Simulation summary

MgZnSi2N4 in Pc, no. 7, N-site C (site 4 of 4), site fraction 1/16
functional: r2SCAN
computed largest spacing between adjacent energy levels near the Fermi level: 2.592 eV
computed gap between the highest occupied and lowest unoccupied levels: 1.204 eV

TaNbCS(0 1 0) surface in Imm2, no. 44, t_film = 9.5 Å
functional: MACE-MPA-0 (machine-learned potential)
specific surface energy: 1.54 J/m^2

fcc Ag(0 0 1) surface, t_film = 12.4 Å
functional: LDA
remark: doubtful: it includes the strain energy of another functional's geometry
specific surface energy: 1.22 J/m^2
observed: Ag (Fm-3m): mean surface energy = 1.13 J/m²

MgIn2SnN4 in Pm, no. 6
functional: PBEsol
D_calc: 6.030 g/cm^3
mean nearest-neighbour (NN) spacing: 2.081 Å
lattice parameter a: 5.603 Å
b lattice parameter: 3.469 Å
c: 6.073 Å
β (conventional cell): 90.09 deg

rutile TiO2(1 0 0) surface, t_film = 11.5 Å
functional: PBEsol
specific surface energy: 0.87 J/m^2
observed: TiO2 (rutile, P42/mnm): mean surface energy = 2.2 J/m² (anhydrous surface)

YScSi2O7 in C2, no. 5, Si-site Bi, site fraction 1/6
functional: PBEsol
total spin moment per cell: 1 μ_B
largest local spin magnetic moment μ_spin: 0.305 μ_B

PbBr2 in P42/mnm, (100) surface, 10.6 Å film
functional: PBEsol
specific surface energy: 0.15 J/m^2

K3NbO8 in I-42m, no. 121, neutral vacant O site (3-fold site), 24-atom host supercell
functional: r2SCAN
mean outward relaxation of the nearest neighbours around the defect: -0.809 Å
largest atomic shift in the host crystal: 0.810 Å